Calculated properties

Pb₂CdSeTe₂(1 1 0) surface (C2/m), thickness t = 12.5 Å; TPSS; electron affinity 3.65 eV
Rb₂TiF₅(0 1 0) surface (Immm), thickness t = 12.6 Å; DFT-PBEsol; specific surface energy 0.44 J m⁻²
Ta₄CoP(1 0 1) surface (P4/mcc), thickness t = 7.7 Å; HSEsol; calculated energy gap 0.00 eV
LaGe₂TaO₈ (I-4), Al_Ge defect (site 1 of 2), substitution level 1/4; TM; net μ_spin per cell 0.974 μB; maximum spin magnetic moment on a single atom 0.200 μB
TiTa₈(1 0 0) surface (I4/mmm), thickness t = 4.9 Å; PET-MAD-S 1.6 (machine-learned potential); specific surface energy 2.79 J m⁻²
Ba₃Ga₅ (P6₃/mmc), neutral Vac_Ba defect (18-fold site), supercell of 32 atoms; DFT-r2SCAN; avg. 1NN radial relaxation around the defect (+ outward, − inward) 0.003 Å; largest atomic shift in the host crystal 0.334 Å
ScBi2InO6 (R3), Cd substituting for Bi (site 2 of 2), 1 in 8; DFT-r2SCAN; cell parameter a 5.756 Å; c lattice constant 14.47 Å; average bond length at the dopant site (6 nearest neighbors) 2.405 Å; volume change per atom -2.134 %
Mg₄PdAg₂ (R-3m), Hg_Ag defect, substitution level 1/8; DFT-PBEsol; substitutional energy -0.28 eV
Y₂IrNi₃ (R-3m), Co_Ir defect, substitution level 1/4; DFT-PBEsol; substitutional energy 1.23 eV
Rh₂NiAl₃ (P4/mmm), neutral Vac_Al defect (14-fold site), supercell of 24 atoms; DFT-r2SCAN; avg. 1NN radial relaxation around the defect (+ outward, − inward) -0.013 Å; largest atomic shift in the host crystal 0.068 Å
hexagonal close-packed titanium; BLYP; density of states within about 0.4 eV of the Fermi energy 1.431 states/eV per atom
TiTa₂Ru₅Al₂ (P4/mmm); DFT-HSE06; calculated energy gap 0.00 eV
Mg₃S₂Se (Immm), Te_S defect, substitution level 1/18; DFT-HSE06; calculated largest E_g near the Fermi energy 2.949 eV; calculated HOMO-LUMO gap 2.949 eV
HfTa₄Si₃(1 0 1) surface (I4/mcm), thickness t = 11.3 Å; DFT-HSE06; calculated energy gap 0.00 eV
Ag4TeO4S (P213); DFT-HSE06; calculated largest E_g near the Fermi energy 1.991 eV; calculated HOMO-LUMO gap 1.991 eV
Nb₃Pd₂Al₃ (P-62m); DFT-r2SCAN; density of states within about 0.4 eV of the Fermi energy 0.554 states/eV per atom
Rb₂ZnGeSe₄ (I-42m), Li_Zn defect, substitution level 1/4; r2SCAN+D3(BJ); calculated largest E_g near the Fermi energy 2.159 eV; calculated HOMO-LUMO gap 0.000 eV
Mg₃Zr₄, (101) film, approx. thickness: 9 Å, orientation: {771} (parent cubic basis), substitution: Cd for outermost Mg; DFT-HSE06; electron work function 3.42 eV
Mn₃Fe, (0001) film, thickness ≈ 12 Å, indexed as {0001} in the underlying hexagonal cell, Co substituted for the outermost Fe; HISS; electron work function 4.83 eV
ScGeTaO₆ (P4₂nm), Hf_Sc defect, substitution level 1/4; DFT-r2SCAN; calculated largest E_g near the Fermi energy 2.775 eV; calculated HOMO-LUMO gap 0.000 eV
Zr₆CN₂ (P-31m), neutral Cᵢ defect, supercell of 27 atoms; DFT-r2SCAN; largest atomic shift in the host crystal 0.112 Å
RhCo8S8 (I4/mmm); DFT-r2SCAN; cell parameter a 6.937 Å; c lattice constant 9.809 Å
Au₈Ag₃In₂(1 1 0) surface (Cmmm), thickness t = 21.0 Å; DFT-HSE06; density of states within about 0.2 eV of the Fermi energy 0.250 states/eV per atom
NpNi₂ (Fd-3m); mBEEF; density of states within about 0.4 eV of the Fermi energy 1.853 states/eV per atom; spin polarisation in the vicinity of the Fermi level 70.43 %; maximum spin magnetic moment on a single atom 3.714 μB